We ran PBE+D3(BJ) on Sb2Se2Te (R-3m, no. 166) and found that its lattice constant a is 4.109 Å and its c is 28.58 Å. In experiments on Sb2Se2Te (R-3m), a = 4.105 Å (tetradymite type).
We ran PBE on an Ag dopant on an Au site in cubic Laves phase NaAu2 (1 in 16) and found that its lattice constant a is 7.940 Å, its average distance from the impurity site to the 6 nearest atoms is 2.801 Å and its relative change in volume per atom is 0.136 %.
When dicobalt phosphide (Co2P) (I4/mmm, no. 139) (under +1.5% of biaxial strain in the (001) plane) is calculated with PBEsol, the lattice constant a is 3.657 Å and the c is 5.053 Å.
When a Ga dopant on a Zn site in HgZnTe2 (P3m1, no. 156) (11.1% Ga) is calculated with PBE, the lattice constant a is 4.555 Å, the c is 7.456 Å, the average distance from the impurity site to the 4 nearest atoms is 2.812 Å and the relative change in volume per atom is 1.115 %.